Calculated properties

thermal ALD of Mo3Si on Si-terminated Mo3Si(110) from Mo(C6H6)2, then SiCl4, then H2 (doses: 10 Pa for 2 s then 100 Pa for 10 s then 100 Pa for 10 s, with 5 s purges) was studied in a mean-field microkinetic model on r²SCAN+rVV10//rev-vdW-DF2 (worse than guessing on published processes) (remark: this model missed its lab check; the model has no sink for the precursor's carbon, so any that stays limits growth; some by-products' volatility is assumed; no growth of Mo3Si, with solid SiC favoured; that may be false, as this functional puts deposition too far uphill; not yet steady; the lack of growth may be false, as a ligand can't leave in the model), where its net Mo growth per cycle (100 °C) equals 0.00 atoms/nm² and its net Si growth per cycle (100 °C) equals 0.00 atoms/nm².